{"formula": "BaSrTi2O6", "sg": "Fm-3m", "xc": "LDA", "remark": "doubtful: the cells may differ in a second way, such as a distortion that only some of them made, so their differences needn't come from the stated change", "relative energy vs. Pmm2 ordering [meV atom⁻¹]": 6.313}
{"formula": "InGaAsSb", "sg": "Pm", "xc": "GGA-PBEsol", "relative energy vs. Pmm2 ordering [meV atom⁻¹]": 4.030}
{"formula": "W2S3Se", "sg": "No. 10", "xc": "MACE-MPA-0+D3(BJ) (machine-learned potential)", "relative energy vs. Pmm2 ordering [meV atom⁻¹]": -4.304}
{"formula": "Ba2TiSnO6", "sg": "Fm-3m", "xc": "GGA-PBE", "relative energy vs. Pmm2 ordering [meV atom⁻¹]": -3.875}
{"formula": "W3MoSe8", "sg": "No. 194", "xc": "GFN1-xTB (tight binding)", "relative energy vs. Pmm2 ordering [meV atom⁻¹]": 2.216}
{"formula": "Al4PAs2Sb", "sg": "Pm", "xc": "GFN1-xTB (tight binding)", "relative energy vs. Pmm2 ordering [meV atom⁻¹]": 0.056}
{"formula": "Ga3AlSb4", "sg": "No. 42", "xc": "SevenNet-l3i5 (machine-learned potential)", "relative energy vs. Pmm2 ordering [meV atom⁻¹]": -0.268}
{"formula": "TlGaPAs", "sg": "No. 17", "xc": "MACE-MPA-0 (machine-learned potential)", "relative energy vs. Pmm2 ordering [meV atom⁻¹]": -1.566}
{"formula": "GaAlPSb", "sg": "P2221", "xc": "optB88-vdW", "remark": "doubtful: it includes the strain energy of another functional's geometry", "relative energy vs. Pmm2 ordering [meV atom⁻¹]": -0.175}
{"formula": "Mo2S3Se", "sg": "Pmn21", "xc": "GFN1-xTB (tight binding)", "remark": "doubtful: it relaxed to a cell whose proportions differ from the given one's by over 8%", "relative energy vs. Pmm2 ordering [meV atom⁻¹]": -0.109}
{"formula": "BaSrZr2O6", "sg": "No. 38", "xc": "PET-MAD-S 1.6+D3(BJ) (machine-learned potential)", "relative energy vs. Pmm2 ordering [meV atom⁻¹]": -4.892}
{"formula": "Pb2ZrTiO6", "sg": "No. 107", "xc": "MACE-MPA-0 (machine-learned potential)", "relative energy vs. Pmm2 ordering [meV atom⁻¹]": 5.325}
{"formula": "In2AlGaAs3Sb", "sg": "No. 38", "case": "ordered Amm2 structure with 100% unlike-atom pairs", "xc": "AM05", "remark": "doubtful: it includes the strain energy of another functional's geometry", "relative energy vs. Pmm2 ordering [meV atom⁻¹]": 9.173}
{"formula": "In3P2As", "sg": "Pmn21", "xc": "LDA", "remark": "doubtful: it includes the strain energy of another functional's geometry", "relative energy vs. Pmm2 ordering [meV atom⁻¹]": -0.749}
{"formula": "Hf3ZrO8", "sg": "I-42m", "xc": "SevenNet-l3i5 (machine-learned potential)", "relative energy vs. Pmm2 ordering [meV atom⁻¹]": -0.464}
{"formula": "Mg4SSeTe2", "sg": "Pm", "xc": "GGA-PBEsol", "relative energy vs. Pmm2 ordering [meV atom⁻¹]": -10.87}
{"formula": "Sn3GeO8", "sg": "Pmmm", "xc": "SevenNet-l3i5 (machine-learned potential)", "relative energy vs. Pmm2 ordering [meV atom⁻¹]": 12.50}
{"formula": "Pb2HfSnO6", "sg": "No. 107", "xc": "MACE-MPA-0 (machine-learned potential)", "relative energy vs. Pmm2 ordering [meV atom⁻¹]": -6.845}
{"formula": "Ga3AlP2As2", "sg": "Fmm2", "xc": "GGA-PBEsol", "relative energy vs. Pmm2 ordering [meV atom⁻¹]": 0.670}
{"formula": "InGaAl2P3As", "sg": "No. 38", "case": "ordered Amm2 structure with 100% unlike-atom pairs", "xc": "GGA-PBE", "relative energy vs. Pmm2 ordering [meV atom⁻¹]": -0.123}
{"formula": "In3AlP2As2", "sg": "No. 38", "case": "ordered Amm2 structure with 42% unlike-atom pairs", "xc": "r²SCAN", "relative energy vs. Pmm2 ordering [meV atom⁻¹]": 6.989}
{"formula": "YSc2AlN4", "sg": "Fmmm", "xc": "GGA-PBEsol", "relative energy vs. Pmm2 ordering [meV atom⁻¹]": 2.109}
{"formula": "TaNbP2", "sg": "No. 26", "xc": "rev-vdW-DF2", "remark": "doubtful: it includes the strain energy of another functional's geometry", "relative energy vs. Pmm2 ordering [meV atom⁻¹]": 0.107}
{"formula": "WMoO6", "sg": "No. 63", "case": "ordered Cmcm structure with 67% unlike-atom pairs", "xc": "GGA-PBE", "relative energy vs. Pmm2 ordering [meV atom⁻¹]": 2.454}